Crystal, Symmetry, Case, Functional, Remark, Result
monoclinic HfO2, No. 14, "C dopant on an O site, O site with Hf coordination number 3 and average bond distance 2.08 Å, supercell moment 1 μB for charge +1, 0 μB for charge 0, metastable atomic arrangement for charge 0", HISS, it has rearranged away from the named sites; one charge is never the lowest (negative U); such values missed their lab check, "relaxation energy in charge state +1, from the equilibrium geometry of charge state 0 1.61 eV; HR factor, q = +1, starting at the q = 0 geometry 69; ħω_eff, charge state q = +1, along the +1/0 configuration coordinate 20 meV; relaxation energy in charge state 0, from the equilibrium geometry of charge state +1 1.43 eV; HR factor, q = 0, starting at the q = +1 geometry 44; ħω_eff, charge state q = 0, along the +1/0 configuration coordinate 28 meV"
beta-Si3N4, -, "P–H defect pair (P_Si–H_i), spin magnetic moments of 0 and 1 μB in charge states +2 and +1, respectively, metastable in charge state +2", DD-r2SCAN, a lower electronic state was found; it has rearranged away from the named sites; one charge is never the lowest (negative U); the pair isn't bound at some charges; such values missed their lab check, "relaxation energy in charge state +2, from the equilibrium geometry of charge state +1 4.63 eV"
GaN, -, "Sc–vacancy defect pair (Sc_Ga–Vac_Ga), spin magnetic moments of 2 and 1 μB in charge states -1 and -2, respectively", HISS, such values missed their lab check, "relaxation energy in charge state -1, from the equilibrium geometry of charge state -2 0.71 eV; HR factor, q = -1, starting at the q = -2 geometry 16; ħω_eff, charge state q = -1, along the -1/-2 configuration coordinate 38 meV; relaxation energy in charge state -2, from the equilibrium geometry of charge state -1 0.74 eV; HR factor, q = -2, starting at the q = -1 geometry 16; ħω_eff, charge state q = -2, along the -1/-2 configuration coordinate 41 meV"
corundum (Al2O3), -, "Rh in an interstitial position, spin magnetic moments of 2 and 1 μB in charge states +1 and 0, respectively", DD-r2SCAN, such values missed their lab check, "relaxation energy in charge state +1, from the equilibrium geometry of charge state 0 2.43 eV; HR factor, q = +1, starting at the q = 0 geometry 85; ħω_eff, charge state q = +1, along the +1/0 configuration coordinate 25 meV; relaxation energy in charge state 0, from the equilibrium geometry of charge state +1 2.04 eV; HR factor, q = 0, starting at the q = +1 geometry 64; ħω_eff, charge state q = 0, along the +1/0 configuration coordinate 27 meV"
diamond cubic Si, Fd-3m, "Re on Si's site, net spin 2 μB at charge +1 and 1 μB at charge 0", HSE06, such values missed their lab check, "relaxation energy in charge state +1, from the equilibrium geometry of charge state 0 0.06 eV; HR factor, q = +1, starting at the q = 0 geometry 1.6; ħω_eff, charge state q = +1, along the +1/0 configuration coordinate 35 meV; relaxation energy in charge state 0, from the equilibrium geometry of charge state +1 0.06 eV; HR factor, q = 0, starting at the q = +1 geometry 1.6; ħω_eff, charge state q = 0, along the +1/0 configuration coordinate 37 meV"
beta-Ga2O3, C2/m, "As on O's site, on the O site with 3 Ga neighbours at a mean 1.87 Å, net spin 0 μB at charge +1 and 1 μB at charge 0, in a metastable form at charge 0", DD-r2SCAN, one charge is never the lowest (negative U); such values missed their lab check, "relaxation energy in charge state +1, from the equilibrium geometry of charge state 0 1.89 eV; HR factor, q = +1, starting at the q = 0 geometry 35; ħω_eff, charge state q = +1, along the +1/0 configuration coordinate 50 meV; ħω_eff, charge state q = 0, along the +1/0 configuration coordinate 31 meV"
4H-SiC, No. 186, "Cu dopant on a Si site, hexagonal Si site, spin moment 2 μB in charge state -1 and 1 μB in charge state -2", HISS, such values missed their lab check, "relaxation energy in charge state -1, from the equilibrium geometry of charge state -2 0.30 eV; HR factor, q = -1, starting at the q = -2 geometry 4.7; ħω_eff, charge state q = -1, along the -1/-2 configuration coordinate 54 meV; relaxation energy in charge state -2, from the equilibrium geometry of charge state -1 0.31 eV; HR factor, q = -2, starting at the q = -1 geometry 4.7; ħω_eff, charge state q = -2, along the -1/-2 configuration coordinate 55 meV"
α-quartz SiO2, -, "Si vacancy defect, spin magnetic moments of 1 and 0 μB in charge states -1 and -2, respectively, metastable in charge state -2", DD-r2SCAN, one charge is never the lowest (negative U); such values missed their lab check, "relaxation energy in charge state -1, from the equilibrium geometry of charge state -2 1.52 eV; relaxation energy in charge state -2, from the equilibrium geometry of charge state -1 1.43 eV"
ordered Hf0.5Zr0.5O2, No. 7, "Ga dopant on a Hf site, spin magnetic moments of 0 and 1 μB in charge states -1 and -2, respectively", DD-r2SCAN, one charge is never the lowest (negative U); from an extrapolated curve; such values missed their lab check, "relaxation energy in charge state -2, from the equilibrium geometry of charge state -1 1.16 eV; HR factor, q = -2, starting at the q = -1 geometry 34"
zinc-blende Si0.5Ge0.5, -, "N dopant on a Si site, chemically ordered alloy, total spin moment of 0 μ_B in the +1 charge state and 1 μ_B in the 0 charge state", HISS, such values missed their lab check, "relaxation energy in charge state +1, from the equilibrium geometry of charge state 0 0.04 eV; HR factor, q = +1, starting at the q = 0 geometry 1.5; ħω_eff, charge state q = +1, along the +1/0 configuration coordinate 28 meV; relaxation energy in charge state 0, from the equilibrium geometry of charge state +1 0.04 eV; HR factor, q = 0, starting at the q = +1 geometry 1.5; ħω_eff, charge state q = 0, along the +1/0 configuration coordinate 28 meV"
InGaZnO4, No. 10, "In vacancy defect, cation-ordered model, 6-fold O-coordinated In site, mean neighbour distance 2.19 Å, spin moment 2 μB at charge -1 and 1 μB at charge -2", r2SCAN, one charge is never the lowest (negative U); from an extrapolated curve; such values missed their lab check, "relaxation energy in charge state -1, from the equilibrium geometry of charge state -2 0.33 eV; HR factor, q = -1, starting at the q = -2 geometry 7.0"